Calculated properties

formula & space group & method & result & experimental value \\
\hline
In$_{3}$AlGa$_{2}$N$_{3}$Sb$_{3}$ & P31m & r2SCAN & density ρ 5.862 g/cc; average nearest-neighbour interatomic distance 2.178 Å; a 6.755 Å; lattice parameter c 6.581 Å; average distance from the N site to its 4 nearest neighbors 2.216 Å & - \\
Mg$_{4}$SnSe$_{2}$Te$_{3}$ & R3m & r2SCAN & density ρ 4.994 g/cc; average nearest-neighbour interatomic distance 2.901 Å; a 4.124 Å; lattice parameter c 51.25 Å; average distance from the Mg site to its 6 nearest neighbors 2.883 Å & - \\
Cu$_{2}$CoS$_{3}$ & Pmmn & r2SCAN & density ρ 4.368 g/cc; average nearest-neighbour interatomic distance 2.148 Å; a 3.746 Å; lattice constant b 11.22 Å; lattice parameter c 5.102 Å; average distance from the S site to its 4 nearest neighbors 2.222 Å & - \\
NiPtIr$_{6}$ & P4/nmm & r2SCAN & density ρ 20.77 g/cc; average nearest-neighbour interatomic distance 2.675 Å; a 3.831 Å; lattice parameter c 15.33 Å; average distance from the Ir site to its 12 nearest neighbors 2.710 Å & - \\
silver gallium selenide & Ibam & r2SCAN & density ρ 5.791 g/cc; average nearest-neighbour interatomic distance 2.530 Å; a 6.438 Å; lattice constant b 9.875 Å; lattice parameter c 6.054 Å; average distance from the Ga site to its 4 nearest neighbors 2.438 Å & AgGaSe2 (chalcopyrite, I-42d): density = 5.84 g/cm³ (X-ray) \\
Ti$_{5}$Mo$_{6}$Cu & Immm & r2SCAN & density ρ 7.938 g/cc; average nearest-neighbour interatomic distance 2.686 Å; a 4.396 Å; lattice constant b 6.234 Å; lattice parameter c 13.41 Å; average distance from the Mo site to its first coordination shell 2.884 Å & - \\
Mo$_{2}$Ni & I4/mcm & r2SCAN & density ρ 9.919 g/cc; average nearest-neighbour interatomic distance 2.484 Å; a 5.923 Å; lattice parameter c 4.783 Å; average distance from the Mo site to its 15 nearest neighbors 2.883 Å & - \\
ordered BaS$_{0.5}$Te$_{0.5}$ & P4/nmm & HSE06 & density ρ 4.222 g/cc; average nearest-neighbour interatomic distance 3.083 Å; a 5.567 Å; lattice parameter c 11.02 Å; average distance from the S site to its 5 nearest neighbors 2.983 Å & - \\
CaAuO$_{2}$ & Cmmm & r2SCAN & density ρ 8.033 g/cc; a 7.004 Å; lattice constant b 9.643 Å; lattice parameter c 3.294 Å; average distance from the Ca site to its 6 nearest neighbors 2.440 Å & - \\
ScAl$_{6}$BN$_{8}$ & P3m1 & HSE06 & density ρ 3.320 g/cc; average nearest-neighbour interatomic distance 1.839 Å; a 3.091 Å; lattice parameter c 19.93 Å; average distance from the Sc site to its 4 nearest neighbors 2.019 Å & - \\
V$_{2}$Ir & Fd-3m & PBEsol & density ρ 12.62 g/cc; average nearest-neighbour interatomic distance 2.529 Å; a 6.765 Å; average distance from the V site to its 6 nearest neighbors 2.392 Å & - \\
Co$_{4}$Pt$_{5}$Cd & P4/mmm & PBEsol & density ρ 16.10 g/cc; average nearest-neighbour interatomic distance 2.616 Å; a 2.708 Å; lattice parameter c 18.61 Å; average distance from the Cd site to its 12 nearest neighbors 2.837 Å & - \\
AuZn$_{5}$ & P-62m & r2SCAN & density ρ 9.966 g/cc; average nearest-neighbour interatomic distance 2.705 Å; a 4.801 Å; lattice parameter c 4.374 Å; shortest distance between gold and a neighbouring atom 2.728 Å & - \\
TiRuP$_{2}$O$_{8}$ & Amm2 & r2SCAN & density ρ 3.084 g/cc; average nearest-neighbour interatomic distance 1.678 Å; a 6.269 Å; lattice constant b 3.714 Å; lattice parameter c 15.68 Å; average distance from the P site to its 6 nearest neighbors 2.467 Å & - \\
CsAuS$_{2}$O$_{8}$ & P-1 & HSE06 & density ρ 4.299 g/cc; average nearest-neighbour interatomic distance 1.652 Å; a 4.301 Å; lattice parameter c 9.162 Å; average distance from the Cs site to its 12 nearest neighbors 3.341 Å & - \\
CrSI & Pmmn & rev-vdW-DF2 & density ρ 4.629 g/cc; average nearest-neighbour interatomic distance 2.489 Å; a 3.680 Å; lattice constant b 4.680 Å; lattice parameter c 8.787 Å; average distance from the I site to its 2 nearest neighbors 2.702 Å & - \\